Computed values

Q: What does DFT (PBE) give for spinel Ga2MgO4 (remark: doubtful)?
A: The directionally averaged hole effective mass (harmonic mean) is 1.475 mₑ.

Q: What does DFT-LDA give for TiSnS4 [P3m1] (remark: doubtful: the gap is so narrow that the bands may be inverted)?
A: The directionally averaged hole effective mass (harmonic mean) is 0.700 mₑ.

Task: estimate the DFT (PBEsol) result for a free-standing 2D crystal of BiCdClO2.
Answer: directionally averaged hole effective mass (harmonic mean) 3.810 mₑ

Task: estimate the WC result for Al3GaSe6 [R3].
Answer: directionally averaged hole effective mass (harmonic mean) 0.491 mₑ

Task: estimate the DFT (PBEsol) result for ordered Sn1.5Ge1.5N4 [R3, #146] (remark: doubtful).
Answer: directionally averaged hole effective mass (harmonic mean) 1.699 mₑ

Task: estimate the GFN1-xTB (tight binding) result for MoS2Se2W [P-3m1, #164] (remark: doubtful: it relaxed to a cell whose proportions differ from the given one's by over 8%).
Answer: directionally averaged hole effective mass (harmonic mean) 0.947 mₑ

Task: estimate the DFT (PBEsol) result for AsB3Ga3N5 [Cm, #8] (+0.8% strain applied along the [100] axis) (remark: doubtful).
Answer: directionally averaged hole effective mass (harmonic mean) 0.390 mₑ

Q: What does DFT (PBEsol) give for Mg5ZnO6 [P31m] (+1% biaxial strain in the (10-10) plane)?
A: The directionally averaged hole effective mass (harmonic mean) is 1.194 mₑ, the strain-induced change in total energy is 1.147 meV/atom and the mean in-plane stress σ∥ (positive = tensile) is 1.686 GPa.

Q: What does GLLB-SC give for ordered AlP0.75As0.25 [Amm2, #38] ((001)-plane biaxial strain: +1%)?
A: The directionally averaged hole effective mass (harmonic mean) is 0.352 mₑ.

Q: What does DFT (PBEsol) give for La4LuSc3O12 (lanthanum lutetium scandium oxide) [P-1, #2]?
A: The directionally averaged hole effective mass (harmonic mean) is 1.093 mₑ.

Task: estimate the PBE+D3 result for K3Sb [P63/mmc] (remark: doubtful).
Answer: directionally averaged hole effective mass (harmonic mean) 1.454 mₑ

Q: What does DFT-LDA give for spinel GeMg2O4 ((110)-plane biaxial strain: +2%) (remark: doubtful)?
A: The directionally averaged hole effective mass (harmonic mean) is 0.898 mₑ.